First-principles data

r2SCAN predicts that a C atom occupying a S lattice site next to a C atom occupying a S lattice site in 2H-MoS2 in P63/mmc (2H phase, at the experimental lattice parameters, q = -2) (remark: such values missed their lab check, which had only other elements) has an initial-state Mo 3d binding-energy shift from the perfect crystal (mean over 2 atoms 1.8 Å from the defect's centre) of -1.28 eV, an initial-state Mo 3d binding-energy shift from the perfect crystal (one atom 1.9 Å from the defect's centre) of -1.28 eV and an initial-state S 2p binding-energy shift from the perfect crystal (mean over 11 atoms 3.5 Å from the defect's centre) of -0.93 eV.